Computed values

alpha-V2O5 in Pmmn, (010) surface, 17.5 Å film by PBE => ionization potential 6.61 eV
Cd1 Mg1 Te2 in I-42d, no. 122, (110) slab, 9.1 Å film by r²SCAN => ionization potential 5.87 eV
In1 N3 Sc1 Y1 in Imm2, no. 44, (010) slab, 9.4 Å film by r2SCAN+rVV10 => ionization potential 4.02 eV
Mg5 O6 Zn1 in Cmmm, no. 65, (010) slab, 19.0 Å film by LDA => ionization potential 4.65 eV
zinc-blende BP in F-43m, (110) surface, 20.8 Å film by HSE06 => ionization potential 6.01 eV
Ge1 Mg1 N2 in P3m1, no. 156, (11-20) slab, 9.6 Å film by LDA => ionization potential 5.12 eV
O4 Si1 Ti1 in Cmmm, no. 65, (100) slab, 12.6 Å film by LDA => ionization potential 7.89 eV
NaAgClBr in R3m, (11-20) surface, 6.1 Å film by LDA => ionization potential 5.40 eV
As1 Ga1 In1 Sb1 in P3m1, no. 156, (11-20) slab, 8.7 Å film by PW91 => ionization potential 4.76 eV
ScSbSTe2, sheet by PBE (remark: doubtful) => ionization potential 3.42 eV
Janus SnSSe in P3m1, no. 156, nanosheet, 4 layers by PBE+D3(BJ) (remark: doubtful) => ionization potential 5.46 eV
zinc-blende HgSe in F-43m, (110) surface, 11.1 Å film by PBE => ionization potential 5.31 eV [lab value: HgSe (F-43m): ionisation energy = 5.8 eV (photoelectric threshold)]
In2GaAl2P5 in Cm, (010) surface, 8.0 Å film by PBEsol => ionization potential 5.41 eV
KO3Cl phase II in R3m, no. 160, (11-20) slab, 14.3 Å film by HSE06@PBE => ionization potential 7.44 eV
As5 Ga3 In2 in C2, no. 5, (100) slab, 13.9 Å film by PBEsol => ionization potential 4.73 eV
orthorhombic ZnAs, (001) slab, 7.6 Å film by HSE06@PBE => ionization potential 5.14 eV
tetragonal BaO2 in I4/mmm, (001) surface, 10.1 Å film by optB86b-vdW => ionization potential 4.58 eV
zinc-blende GaAs in F-43m, no. 216, (110) slab, 4.1 Å film by PBE => ionization potential 5.25 eV [lab value: ionisation energy = 5.4 eV (single crystal, (110) face, cleaved surface, photoelectric yield spectra)]
Se3 Zr1 in P21/m, no. 11, nanosheet, 1 layer by r2SCAN+rVV10 => ionization potential 5.55 eV
Mo1 S2 Te2 W1 in Cm, no. 8, nanosheet, 3 layers by HSE06@PBE => ionization potential 5.05 eV
As1 K1 Mg1 in P4/nmm, no. 129, (100) slab, 6.9 Å film by RPBE => ionization potential 3.18 eV
O4 Si1 Sn1 in Pmn21, no. 31, (100) slab, 5.9 Å film by r²SCAN => ionization potential 7.81 eV
C1 Li1 in Immm, no. 71, (100) slab, 9.1 Å film by HSE06@PBE => ionization potential 6.89 eV
Au2 Bi1 In1 Sb2 in R3m, no. 160, (11-20) slab, 4.6 Å film by PBE => ionization potential 4.51 eV
Cd1 O2 Zn1 in R3m, no. 160, (11-20) slab, 10.0 Å film by LDA => ionization potential 5.98 eV
chalcopyrite CuGaSe2 in I-42d, no. 122, (110) slab, 8.1 Å film by PBE => ionization potential 5.14 eV
PbCl2-type ThS2 in Pnma, no. 62, (001) slab, 4.3 Å film by PBEsol => ionization potential 6.84 eV
1T-PtSSe, nanosheet, 2 layers by PBE+D3(BJ) (remark: doubtful) => ionization potential 5.70 eV
Cd1 Pb1 Se1 Te1 in R3m, no. 160, (11-20) slab, 4.2 Å film by LDA => ionization potential 5.18 eV
WMoO6 in Pm, sheet, 1 layer by HSE06@PBE (remark: doubtful) => ionization potential 9.31 eV
CuPt-type InGaAs2, (11-20) slab, 6.2 Å film by r²SCAN => ionization potential 5.16 eV
MgZnO2 in P4/mmm, (110) surface, 4.2 Å film by LDA => ionization potential 4.69 eV